{"formula": "Hg(C2H7NO)(H2O)3²⁺ (aq)", "case": "roughly trigonal bipyramidal, singlet, ligand bound by 1 alcohol OH and 1 amine N, protonated at coordinated alcohol O; ligand, in any protonation state: ethanolamine", "xc": "B3LYP-D4/C-PCM with 12 explicit outer waters", "mean bond length from Hg to the ligand's amine N [Å]": 2.138, "mean bond length from Hg to the ligand's alcohol OH [Å]": 2.788, "mean bond length from Hg to water [Å]": 2.423, "number of hydrogen bonds donated to the outer waters": 9, "number of hydrogen bonds accepted from the outer waters": 3}